First-principles data

Within LAK on r2SCAN geometries, a Zn atom (bonded to 4 O at 1.92 to 2.02 Å) in underdense amorphous InGaZnO4 of density 5.53 g/cm³ (defect-free quenched configuration #6) (remark: such values missed their lab check; a learned potential made the glass) is found to have a ⁶⁷Zn NMR quadrupolar coupling parameter C_Q of 21.2 MHz.
A Zn atom (bonded to 4 O; 3.85 Å from the defect) at an O vacancy (charge 0; the missing O was bonded to 2 Ga and 2 Zn; nearest metals Ga at 1.4 Å, Ga at 1.6 Å, Zn at 2.1 Å, Zn at 2.5 Å and Zn at 3.3 Å) in amorphous In-Ga-Zn-O (In:Ga:Zn = 1:3:6) was studied in LAK on r2SCAN geometries (remark: such values missed their lab check; a learned potential made the glass), where its ⁶⁷Zn NMR quadrupolar coupling parameter C_Q equals 25.1 MHz.